Formula & Symmetry & System & Theory & Remark & Result \\
\hline
β-Si$_{3}$N$_{4}$(0001) with a NH$_{2}$ coverage of 6.0 nm⁻² and a NH coverage of 6.0 nm⁻² & - & etch step (*N)2(*NH)SiF + CH2F2(g) → (*N)2SiF2 + *NH(CH2F) (CH2F2 breaking the Si-N back bond (to *NH)), cell area 1.50 nm² & HSE06-D3(BJ)//r2SCAN+rVV10 & not checked against measurements & adsorption energy before reaction (negative if bound) -0.25 eV \\
surface step Al(Me-amd)(C$_{2}$H$_{5}$)* → Al(C$_{2}$H$_{5}$)* + Me-amd* on the Al/Rh-terminated RhAl(110) surface & - & Me-amd: N,N'-dimethylacetamidinate & optB88-vdW//rev-vdW-DF2 & this method puts whole depositions too far uphill & reaction energy (each species adsorbed separately) 0.30 eV \\
Ti-substituted InGaZnO$_{4}$ (R3m, 11.1% of the In sublattice, 1.4×10²¹ cm⁻³) & - & ordered uncharged dopants in a crystal with separate gallium and zinc layers, r2SCAN-optimized lattice of the undoped material, spin-orbit effects ignored & r2SCAN & not checked against measurements; its carriers are neither clearly free nor bound & mean energy of the second-lowest minority-spin Ti d level in the conduction band (above the valence band edge) 4.45 eV; bottom of the second-lowest minority-spin Ti d level in the conduction band (above the valence band edge) 4.25 eV; top of the second-lowest minority-spin Ti d level in the conduction band (above the valence band edge) 4.64 eV; filling of the second-lowest minority-spin Ti d level in the conduction band 0.0 %; share on Ti of the second-lowest minority-spin Ti d level in the conduction band 66 % \\
2H-aluminum nitride & - & Se dopant on a N site, in the q = -1 charge state & r2SCAN & - & distance from Se to Al (the 2 nearest Al) 2.27 Å; stretching force constant between Se and Al (the 2 nearest Al) 10.8 eV/Å²; distance from Se to Al (the 3rd nearest Al) 2.32 Å; stretching force constant between Se and Al (the 3rd nearest Al) 8.4 eV/Å²; distance from Se to Al (the 4th nearest Al) 2.41 Å; stretching force constant between Se and Al (the 4th nearest Al) 5.3 eV/Å² \\
C dangling bond (backed by three Si, a C adatom over a second-layer C) with N in place of the C near the interface of SiO2 on the polar faces of 4H-SiC & - & 0.4 Å inside the amorphous SiO$_{2}$ layer from interface 1, which it forms with the Si face ((0001)) of 4H-SiC & TASK & one site in one model; the same calculation in HSE06 missed its lab check & transition level above valence band of 4H-SiC (+2/+1) 0.19 eV \\
dissociation of SiH$_{2}$N(C(CH$_{3}$)(NCH(CH$_{3}$)$_{2}$))(CH(CH$_{3}$)$_{2}$)* into SiHN(C(CH$_{3}$)(NCH(CH$_{3}$)$_{2}$))(CH(CH$_{3}$)$_{2}$)* and H* on the Cu(111) surface & - & - & harmonic transition-state theory on rev-vdW-DF2 & this method missed its lab check on barriers & log10 of the forward rate constant in s⁻¹ (200 °C) 8.5; log10 of the forward rate constant in s⁻¹ (300 °C) 9.3; log10 of the forward rate constant in s⁻¹ (400 °C) 9.9; log10 of the backward rate constant in s⁻¹ (300 °C, per site at unit coverages) 11.1 \\
interstitial H in amorphous Ga-Zn oxide (Ga:Zn = 1:5) & - & charge -1, as a hydroxyl whose O is bonded to Zn at 1.93 Å, Zn at 1.95 Å, with the next O 1.83 Å from H & r2SCAN & a learned potential made the glass; this method's wavenumbers just missed their lab check & harmonic O-H stretch wavenumber 3406 cm-1; O-H bond length 0.980 Å; Bader charge of H 0.61 e \\
a-In–Ga–Zn–O with cation ratio In:Ga:Zn = 2:1:2 & - & O atom (neighbours Zn at 2.01 Å (which has 4 O), Zn at 2.03 Å (4 O), In at 2.14 Å (5 O), In at 2.31 Å (4 O); 2.43 Å from the defect) at an O vacancy (charge 0; the missing O was bonded to 3 In and 1 Ga; nearest metals Ga at 1.6 Å, In at 1.9 Å, In at 2.4 Å, In at 2.4 Å and Ga at 3.5 Å) & r2SCAN & such values missed their lab check; a learned potential made the glass & quadrupole coupling C_Q of ¹⁷O -3.25 MHz; field-gradient asymmetry η 0.23 \\
SiCl3 adsorbed on Si-terminated hexagonal MoSi2(10-11) & - & - & rev-vdW-DF2 & this method missed its lab check & formation energy (against HCl(g), SiH4(g) and H2(g)) -3.07 eV \\
TaNi$_{2}$Te$_{2}$ & Pnma, no. 62 & relaxed using the r2SCAN functional, b the shortest axis and c the longest & HSE06 & without dispersion, so weakly bound layers or chains may lie too far apart & ballistic conductance per area (across the (111) plane) 0.406 ×10¹⁵ S/m² \\
fluorinated monoclinic ZrO2(-111), with 18.0 F per nm² & - & ligand transfer F* + HBr → Br* + HF, which hands Br to a top Zr atom (originally bonded to 5 F and 3 O), 1.33 nm² cell & ωB97M-V//r2SCAN+rVV10 & not checked against measurements; the starting site has a lower form; the surface is metastable, as it has a lower form & adsorption energy before reaction (negative if bound) -0.37 eV \\
HZO & Pc, no. 7 & oxygen divacancy ($\mathrm{V_{O}}$–$\mathrm{V_{O}}$), polar orthorhombic phase, Hf and Zr in alternate (001) planes, charge -1, spin 1/2, on the O site with 2 Hf and 2 Zr at a mean 2.19 Å and the O site with 2 Hf and 2 Zr at a mean 2.19 Å, about C1 symmetry, nucleus: Zr with 6 O at 2.09 to 2.33 Å, 3.44 Å from the atom with the most spin & PBEsol on HSE06 geometries & hardly checked against measurements for such a metal; this charge is never the stable one; much of the isotropic part may be the PAW potential's error; the isotropic part is numerically unsure by about 3 MHz; the orbital term is left out, and may be large; the isotropic part lacks core polarization & isotropic ⁹¹Zr hyperfine coupling a 11.4 MHz \\
gas-phase reaction B(SiMe3)3 → B(SiMe3)2 + SiMe3 & - & - & ωB97M-V//PBE0-D3(BJ) & not checked against measurements & bond dissociation enthalpy at 298 K 355.7 kJ/mol; Gibbs energy of reaction at 298 K and 1 bar 292 kJ/mol; Gibbs energy of reaction at 500 K and 1 bar 247 kJ/mol; Gibbs energy of reaction at 700 K and 1 bar 203 kJ/mol \\
H⁻ formation from gaseous IrH$_{3}$ by electron-induced ion-pair dissociation, leaving IrH$_{2}$⁺ & - & - & B2GP-PLYP-D3(BJ)//ωB97X-D3(BJ) & not checked against measurements & thermochemical threshold energy at 0 K 11.42 eV \\
H transfer from CH$_{3}$OH* to Me-amd* to form HMe-amd* and CH$_{3}$O* on Ru(10$\bar{1}$1) & - & HMe-amd: N,N'-dimethylacetamidine, Me-amd: N,N'-dimethylacetamidinate & harmonic transition-state theory on optB88-vdW//rev-vdW-DF2 & the same calculation in rev-vdW-DF2 missed its lab check on barriers & log10 of the forward rate constant in s⁻¹ (200 °C, per site at unit coverages) 9.3; log10 of the forward rate constant in s⁻¹ (300 °C, per site at unit coverages) 9.8; log10 of the forward rate constant in s⁻¹ (400 °C, per site at unit coverages) 10.1; log10 of the backward rate constant in s⁻¹ (300 °C, per site at unit coverages) 7.0 \\
amorphous In-Ga-Zn oxide (In:Ga:Zn = 3:1:1) & - & O atom (of a hydroxyl; neighbours In at 2.14 Å (which has 4 O), In at 2.25 Å (6 O), In at 2.40 Å (6 O); H at 0.990 Å; 0.99 Å from the defect) at interstitial H (charge +1; as a hydroxyl; nearest metals In at 2.6 Å, In at 2.7 Å, In at 2.8 Å, Ga at 2.8 Å and In at 3.0 Å), 1 eV broadening, energy scale calibrated to ZnO's measured peak & LAK with a full core hole on r2SCAN geometries & such values missed their lab check; a learned potential made the glass & onset of the O K-edge absorption (where the cross-section reaches 0.25 Mb) 533.32 eV; centroid of the O K-edge absorption (over 528 to 548 eV) 539.10 eV; peak energy of the O K-edge absorption (1st of 2 peaks) 535.1 eV; peak energy of the O K-edge absorption (2nd of 2 peaks) 538.6 eV \\